Calculated properties

| Compound | Symmetry | System | Functional | Remark | Surface formation energy [J/m²] |
|---|---|---|---|---|---|
| Mg2CdO3 | Cc | (010) surface plane, 10.1 Å slab | r²SCAN | - | 1.25 |
| Ba2Pb | Pnma | (001) surface, 21.2 Å film | vdW-DF-cx | doubtful: it includes the strain energy of another functional's geometry | 0.77 |
| HfNb2Si2 | P4/mbm | (100) surface plane, 6.8 Å slab | PET-OMat-S (machine-learned potential) | - | 2.39 |
| Fe6Ga | R-3m | (0001) surface plane, 11.4 Å slab | HISS | doubtful: it includes the strain energy of another functional's geometry | 2.42 |